Simulation summary

We ran r2SCAN on GeInF5 [C2/c] and found that its ε_s is 10.8.